First-principles data

* SrV₁₀O₁₅ in #64, +1% strain applied along the [010] axis: PBEsol net moment 0.23 μB/atom
* MgMnTeO₆ in #149, P = 2 GPa: mTASK (remark: not the ground state) net moment 0.33 μB/atom
* Fe4Pd3Ni in I4/mmm: r2SCAN net moment 1.72 μB/atom
* Mn3CoNi12 in P4/mmm: PBEsol net moment 1.13 μB/atom
* AgCo₇ in #187: HISS net moment 1.83 μB/atom
* MnPt₂Al in #65, under biaxial strain of +3% in the (010) plane: rVV10 (remark: not the ground state) net moment 1.08 μB/atom
* Mn23B6 in Fm-3m, at 1.5 GPa: r2SCAN (remark: doubtful) net moment 0.95 μB/atom
* Fe₄Ni₃Pt₂ in #44: r2SCAN net moment 1.69 μB/atom
* CrAu6In in P4/mmm, spins ferromagnetic: PBEsol net moment 0.52 μB/atom
* Fe₄Ir₂GaSn in #115: PBEsol+SOC net moment 1.28 μB/atom
* CoCu₅ in #10: HSE06 net moment 0.37 μB/atom
* PtCo₃Ga₄ in #146: PBEsol+SOC net moment 0.23 μB/atom
* Mn5Al3 in I4/mcm: PBEsol net moment 1.32 μB/atom
* VSn₃S₂Se₆ in #10: r²SCAN+rVV10 net moment 0.09 μB/atom
* InTiTe₂ in #123: r²SCAN+SOC net moment 0.51 μB/atom
* γ′-Ni3Al in Pm-3m, +2% biaxial strain in the (001) plane: PBEsol net moment 0.16 μB/atom; vs observed: unstrained Ni3Al (Pm-3m): saturation moment per atom 0.0563 μB (magnetization measurement)
* Sc₄TiMnCu₆ in #164: PBEsol net moment 0.08 μB/atom
* Mn₃Co₄Ga in #139: v2-sregTM net moment 1.51 μB/atom
* CuFeBr2I2 in P1: LDA net moment 0.00 μB/atom
* MnNbS4 in P2/m: HSE06+D3(BJ) net moment 0.63 μB/atom
* Ta₂FeCu in #123: PBEsol+SOC net moment 0.25 μB/atom
* Co₂VSi₂ in #139, same cell size and shape as Co₂ZrSi₂: PBEsol net moment 0.18 μB/atom
* Co₃Sn₂Pd₂Ni in #115: v2-sregTM net moment 0.59 μB/atom
* Ni₄Rh in #87: PBEsol+SOC net moment 0.69 μB/atom